First-principles data

## Pb2SnI6 in R-3m, no. 166
DFT (r2SCAN) results
hole mass (harmonic mean over directions): 2.327 m_e

## half-Heusler ScRhTe
hybrid DFT (HSE06) results
volume: 20.4 Å³ per atom

## Nb3Cu in Cmmm
rev-vdW-DF2 results
density of states within about 0.2 eV of the Fermi level: 0.833 states/eV per atom
mean Fermi velocity: 4.177 10⁵ m/s

## CsKNaP in P-3m1
DFT (r2SCAN) results
remark: without LO-TO splitting
highest zone-center phonon: 180 cm⁻¹

## Fe3Co4Ge in P4/mmm, no. 123, under 2 GPa
DFT (PBEsol) results
volume: 11.0 Å³ per atom

## Zr2S in P-3m1, no. 164
DFT (r2SCAN) results
density of states within about 0.4 eV of the Fermi level: 0.436 states/eV per atom

## Fe5Ni in P4/mmm, no. 123, +3% strain along [001], no Poisson relaxation
PET-OMat-S (machine-learned potential) results
remark: not the ground state
energy relative to the unstrained cell: 8.627 meV/atom
uniaxial stress, positive in tension: 8.086 GPa

## ordered AlP0.6Sb0.4 in R3m, no. 160, (10-10) plane strained biaxially by -3%
DFT (r2SCAN) results
lowest optical phonon at the zone centre (negative if imaginary): 38.57 cm⁻¹

## Mg2ZrRh4In in P4/mmm, no. 123
rVV10 results
volume: 16.5 Å³ per atom

## NbV2SiC4 in P3m1, no. 156
TM results
density of states within about 0.2 eV of the Fermi level: 0.594 states/eV per atom

## YRh4P3 in P4/mmm, no. 123
DFT (PBEsol) results
phonon-limited resistivity at 300 K: 24.8 μΩ cm

## ordered GaSn0.25Ge0.75Se in Cm, no. 8
HISS results
remark: doubtful: it includes the strain energy of another functional's geometry
energy of mixing from GaGeSe and GaSnSe in the R-3m structure: -0.166 meV/atom

## Rh2FeGa in P4/mmm
HISS results
magnetic moment: 1.17 μB per atom

## LaPd3Si in P4mm, no. 99
DFT (r2SCAN) results
lattice constant a: 4.215 Å
lattice constant c: 5.300 Å
density: 8.576 g/cm³
mean distance to the nearest neighbour: 2.513 Å

## MgCd3S2Se2 in R3m
r²SCAN+SOC results
calculated band gap: 0.47 eV

## ordered CuIn0.5Ga0.5Se2 in I-4, no. 82, under uniaxial strain of +1% in the [110] direction
SevenNet-0 (machine-learned potential) results
volume: 24.0 Å³ per atom

## Mg2CaBN3 in P63/mmc
DFT (PBEsol) results
density of states within about 0.4 eV of the Fermi level: 0.205 states/eV per atom

## SrCa2LaRu in P4/mmm, no. 123
hybrid DFT (HSE06) results
remark: without LO-TO splitting
highest zone-center phonon: 182 cm⁻¹

## ordered Mg0.4Cd0.6S in Imm2, no. 44
DFT (r2SCAN) results
density: 3.739 g/cm³
mean distance to the nearest neighbour: 2.486 Å
lattice constant a: 4.095 Å
lattice constant b: 20.48 Å
lattice constant c: 5.785 Å
mean distance from Cd to its 4 nearest neighbours: 2.541 Å

## ordered Si2.5Ge0.5C2 in Cm, no. 8
PET-OMAD-S (machine-learned potential) results
remark: without LO-TO splitting
highest zone-center phonon: 807 cm⁻¹

## Al3N2Sb in I-4m2
DFT (r2SCAN) results
density of states within about 0.2 eV of the Fermi level: 0.299 states/eV per atom

## LaPt2AgSi2 in P-3m1, no. 164
DFT (r2SCAN) results
density of states within about 0.2 eV of the Fermi level: 0.493 states/eV per atom
Drude plasma energy (mean over directions): 5.512 eV
Drude plasma energy (in the basal plane): 6.427 eV
Drude plasma energy (along c): 2.924 eV
resistivity times mean free path, ρλ (mean over directions): 11.69 10⁻¹⁶ Ω m²
resistivity times mean free path, ρλ (in the basal plane): 9.156 10⁻¹⁶ Ω m²

## ScRuCoIn in F-43m, no. 216
hybrid DFT (HSE06) results
volume: 15.6 Å³ per atom

## RbKPb2S3 in Cm, no. 8
DFT (PBEsol) results
hole mass (harmonic mean over directions): 0.506 m_e
shear modulus (Hill average): 8.40 GPa
Young's modulus (Hill average): 21.51 GPa
highest zone-centre vibration of the computed cell: 250.8 cm⁻¹
Poisson's ratio (Hill average): 0.281
longitudinal speed of sound in a polycrystal: 2.448 km/s

## Mn2P in P4/nmm, no. 129
optB88-vdW+SOC results
remark: not the ground state
density of states within about 0.2 eV of the Fermi level: 0.851 states/eV per atom
largest spin moment on one atom: 2.757 μB
largest orbital moment on one atom, in size: 0.027 μB
experiment: Mn2P (hexagonal, P-62m): ordered moment 1.68 μB (for Mn, 4.2 K, Mn II site)

## ordered Sn0.25Ge0.75O in P1, no. 1, (001) plane strained biaxially by +0.75%
DD-r²SCANH results
calculated band gap: 2.99 eV

## ordered Zr0.5Hf0.5S1.5Te0.5 in P3m1, no. 156, +1% biaxial (0001) strain at constant perpendicular cell length
r²SCAN+rVV10 results
lowest optical phonon at the zone centre (negative if imaginary): 17.65 cm⁻¹

## Ag3PS4 in Pmn21, no. 31, +1% biaxial (100) strain at constant perpendicular cell length
DFT (r2SCAN) results
lowest optical phonon at the zone centre (negative if imaginary): 25.47 cm⁻¹
mean electronic relative permittivity: 6.352
long-wavelength refractive index (mean over directions): 2.520

## Ti4Ga2CN in P-3m1, no. 164
hybrid DFT (HSE06) results
remark: doubtful: the average over energy may be far from the value at the Fermi level itself, and can even change the other way
density of states within about 0.2 eV of the Fermi level: 0.317 states/eV per atom

## MnHfSb2 in P-3m1, no. 164
hybrid DFT (HSE06) results
density of states within about 0.4 eV of the Fermi level: 0.263 states/eV per atom
spin polarisation near the Fermi level: -10.39 %
largest spin moment on one atom: 4.473 μB

## BaSr2MgO in P4/mmm, no. 123
hybrid DFT (HSE06) results
density of states within about 0.2 eV of the Fermi level: 0.499 states/eV per atom

## ErMo5 in P4/mmm, no. 123
PET-OMat-S (machine-learned potential) results
lowest optical phonon at the zone centre (negative if imaginary): 72.22 cm⁻¹